Calculated properties

Within EV93, a (10-10)-oriented film of Mn2AlO6 (about 8 Å thick (on the ordered crystal's own axes), with Fe for the outermost Mn) is found to have a work function φ of 5.9 eV.
Within BLYP, the (110) surface of Hf2VPt [P4/mmm] (6.9 Å film) (remark: doubtful) is found to have a work function φ of 3.3 eV.
Hf6CoPd2 (010) [Amm2, no. 38] (20.6 Å film) was studied in DFT (PBEsol), where its work function φ equals 4.3 eV.
Ag2Te3 (001) [Immm, no. 71] (14.9 Å film) was studied in r2SCAN meta-GGA, where its work function φ equals 5.1 eV.
The (001) surface of VNiGe [Pnma] (3.5 Å film) was studied in DFT (PBEsol), where its work function φ equals 4.4 eV.
Within v2-sregTM, the (100) surface of Hf2WGa2 [P4/mbm] (10.3 Å film) is found to have a work function φ of 4.2 eV.
Within DFT (PBEsol), a (001)-oriented film of ScIrAl2 (about 14 Å thick (on the ordered crystal's own axes), with Si for the outermost Al) is found to have a work function φ of 4.6 eV.
Within r2SCAN+SOC, Pd7Cu5 (100) [C2/m, no. 12] (10.8 Å film) is found to have a work function φ of 4.9 eV.
TaPd (100) [P4/nmm, no. 129] (6.6 Å film) was studied in WC, where its work function φ equals 3.8 eV.
Within r2SCAN meta-GGA, MgTi2C (10-10) [P63/mmc, no. 194] (13.3 Å film) is found to have a work function φ of 3.2 eV.
Within DFT (PBEsol), BaScZn2 (110) [P4/mmm, no. 123] (10.0 Å film) is found to have a work function φ of 2.8 eV.
Within vdW-DF3-opt2, a sheet of Co2AsTe2 [P63/mmc] (2 layers) is found to have a work function φ of 4.8 eV.
Within DFT (PBEsol), Ba3O (110) [Cmme, no. 67] (12.0 Å film) is found to have a work function φ of 2.2 eV.
Within HSE06 hybrid DFT, Zr4SnPN2 (11-20) [P-6m2, no. 187] (8.3 Å film) is found to have a work function φ of 3.3 eV.
The (110) surface of Sc2RuCo [P4/mmm] (4.4 Å film) was studied in r2SCAN meta-GGA, where its work function φ equals 3.5 eV.
Ni3AuBi8 (0001) [R-3, no. 148] (7.5 Å film) was studied in DFT (PBEsol) (remark: doubtful: the cells may differ in a second way, such as a distortion that only some of them made, so their differences needn't come from the stated change), where its work function φ equals 4.2 eV.
A nanosheet of InBi2Se4 [R-3m, no. 166] (2 layers) was studied in r2SCAN+D3(BJ), where its work function φ equals 4.9 eV.
A (100) film of Sc2Co2Zn (about 10 Å thick (on the ordered crystal's own axes), with Fe for the outermost Co) was studied in DFT (PBEsol), where its work function φ equals 4.0 eV.
The (001) surface of TaIr [Pmma] (4.8 Å film) was studied in r2SCAN meta-GGA (remark: doubtful), where its work function φ equals 4.5 eV.
Phosphorus substituting for oxygen (P_O) in a sheet of HPbOI (25% P) was studied in r2SCAN meta-GGA (remark: doubtful), where its work function φ equals 4.8 eV.
Within HSE06 hybrid DFT, the (11-20) surface of NiCu5 [P-3m1] (6.3 Å film) (remark: doubtful) is found to have a work function φ of 4.3 eV.
HfMoN2 (010) [Pnma, no. 62] (7.5 Å film) was studied in optPBE-vdW, where its work function φ equals 4.2 eV.
MgLaPt (100) [P4/nmm, no. 129] (10.5 Å film) was studied in r2SCAN meta-GGA, where its work function φ equals 3.2 eV.
Within HISS, Sc2Pd2Ga (100) [Immm, no. 71] (8.5 Å film) is found to have a work function φ of 4.1 eV.
A (110) film of MgZrAg (about 12 Å thick (on the ordered crystal's own axes)) was studied in SCAN+rVV10, where its work function φ equals 4.1 eV.
Within DFT (PBEsol), YNi2Zn4 (101) [I4/mmm, no. 139] (11.7 Å film) is found to have a work function φ of 4.7 eV.
Sc6Se2S3 (010) [C2/m, no. 12] (16.4 Å film) was studied in SCAN+rVV10, where its work function φ equals 3.3 eV.
Within DFT (PBEsol), Y3Pt2PdIn2Sn (010) [Amm2, no. 38] (6.6 Å film) is found to have a work function φ of 3.5 eV.
Ta5Au (100) [Cmmm, no. 65] (3.4 Å film) was studied in HSE06 hybrid DFT, where its work function φ equals 3.8 eV.
ZrTa2Al4 (101) [I4/mmm, no. 139] (12.6 Å film) was studied in DFT-LDA, where its work function φ equals 4.7 eV.
Within DFT (PBEsol), Ba2SrMg (110) [P4mm, no. 99] (9.0 Å film) is found to have a work function φ of 2.5 eV.
Within HSE06 hybrid DFT, Hf4AuC2P (11-20) [P-6m2, no. 187] (6.6 Å film) is found to have a work function φ of 3.5 eV.